Computed values

Calculations on Ag_6 on Ru(0001)-(2×2)-O (0.25 ML, hcp sites) (energetically preferred flat adsorption geometry) with r²SCAN+rVV10 (remark: the slab's magnetism may be an artefact) yield a shortest Ag-Ag bond length in the cluster of 2.70 Å, a closest contact with a surface Ru atom of 2.75 Å, a q<sub>B</sub>(cluster) of 0.41 e, a net Hirshfeld spin moment of the cluster of 0.0 μB and an adhesion energy relative to the free cluster frozen in its supported geometry (positive = bound) of 8.86 eV.
Calculations on Si–Cl bond scission by OH⁻(aq) in the Si(SiH<sub>3</sub>)<sub>3</sub>–Cl cluster representing a halogen-etched Si surface (3 additional explicit water molecules, 1 M etchant, direct pathway without adduct formation) with DLPNO-CCSD(T)/CBS//B3LYP-D4 plus ωB97M-V/SMD solvation (remark: this method missed its lab check; in ωB97M-V/SMD it lies below a neighboring minimum, so is no barrier from that side) yield a ΔG(TS) vs. isolated reactants at 25 °C (Si–O formation, Si–Cl scission, 2 H transfers) of 44.1 kJ/mol.
With r²SCAN+rVV10, we obtain for the reaction CH3* + H* → CH4(g) (recombinative desorption) at neighbouring atoms of two dimers in one row (Si-CH3 and Si-H) on otherwise H-covered Si(001)-2×1 (2.36 nm² cell) (remark: not checked against measurements; a state with two lone dangling bonds may have a lower, spin-polarized form) an energy change of reaction, final state = separated products of 2.08 eV, a reaction energy with products still adsorbed of 1.98 eV and an E<sub>des</sub> (product) of 0.11 eV.
With rev-vdW-DF2, we obtain for adsorbed SiClN(CH<sub>3</sub>)<sub>2</sub> on Si-terminated NbSi<sub>2</sub>(10-12) a shortest interfacial N–Si bond, adsorbate N to surface Si of 1.95 Å, a shortest bond from adsorbate Si to surface Si of 2.50 Å, a shortest interfacial Si–Nb bond, adsorbate Si to surface Nb of 2.62 Å, a maximum C-N bond length within the adsorbate of 1.49 Å, a N-Si bond length of the adsorbed species of 1.93 Å and a Si-Cl bond length of the adsorbed species of 2.13 Å.